Q: What does DFT (r2SCAN) give for Al5P3As2 [R3m, rhombohedral] (+1.2% biaxial strain in the (0001) plane)?
A: The lowest ω_opt(Γ) (< 0 if imaginary) is 60.87 1/cm, the average lattice thermal conductivity at 300 K is 51.82 W/m·K, the κL perpendicular to c at 300 K is 61.95 W/m·K and the Tr(κL)/3 at 300 K with zero isotopic mass variance is 51.82 W/m·K.

Q: What does DFT (PBEsol) give for WN2 [P-6m2, hexagonal] (-1.2% biaxial strain in the (10-10) plane)?
A: The lowest ω_opt(Γ) (< 0 if imaginary) is 574.4 1/cm, the average high-frequency dielectric constant is 13.40 and the long-wavelength refractive index n∞ averaged over polarisation directions is 3.661.

Q: What does HSE12s give for wolframite-type VInO4 [P2/c, monoclinic] (-0.75% biaxial strain in the (100) plane)?
A: The calculated Eg is 3.38 eV.

Task: estimate the hybrid DFT (HSE06) result for InRh2Y2 [Immm, orthorhombic].
Answer: bulk modulus 107 GPa

Q: What does DFT (LDA) give for BaMgCdGe2 [F222]?
A: The atomic volume is 23.5 A^3/atom.

Q: What does hybrid DFT (HSE06) give for Al6PAs5 [C222] (+1.5% biaxial strain in the (001) plane, other dimensions held)?
A: The calculated Eg is 2.07 eV.

Q: What does DFT (r2SCAN) give for Sn2Co [I4/mcm, tetragonal]?
A: The density of states within about 0.4 eV of the Fermi energy is 0.509 states/eV per atom.

Q: What does DFT (PBEsol) give for BaB2PbO6 [R-3, rhombohedral]?
A: The lowest ω_opt(Γ) (< 0 if imaginary) is 75.95 1/cm.

Q: What does DFT (r2SCAN) give for LiAs3O8 [C2/m, monoclinic] (remark: doubtful: two programs disagree under PBEsol)?
A: The ρ is 4.221 g/cm^3, the mean nearest-neighbour distance is 1.710 Å, the unit-cell parameter b is 5.265 Å, the unit-cell edge length c is 6.802 Å, the ∠(a, c) of the conventional cell is 94.62 deg and the average nearest-neighbor distance at the 2-coordinate Li site is 1.891 Å.

Task: estimate the PET-OMat-S (machine-learned potential) result for Zn3Y6Al2In [Immm].
Answer: bulk modulus 60 GPa

Task: estimate the TM result for InAlAc2Te4 [Pm, monoclinic].
Answer: atomic volume 31.7 A^3/atom

Task: estimate the DFT (PBEsol) result for GeSi2 [P-3m1, trigonal] (at 2 GPa) (remark: without LO-TO splitting).
Answer: highest-frequency Γ mode without LO–TO splitting 500 1/cm

Task: estimate the SevenNet-l3i5 (machine-learned potential) result for MoNbGe2Si2 [Amm2, orthorhombic].
Answer: atomic volume 14.9 A^3/atom

Q: What does HSE06+D3(BJ) give for Sn2ZrS4Se2 [Cm, monoclinic] (-0.75% biaxial strain in the (010) plane)?
A: The lowest ω_opt(Γ) (< 0 if imaginary) is 41.22 1/cm.

Task: estimate the DFT (r2SCAN) result for VAlO4 [F-43m, cubic].
Answer: atomic volume 21.0 A^3/atom

Q: What does DFT (r2SCAN) give for HgAg2GeTeS3 [Cm, monoclinic]?
A: The average distance from S to its 4 nearest neighbors is 2.493 Å and the average distance from Te to its 4 nearest neighbors is 2.759 Å.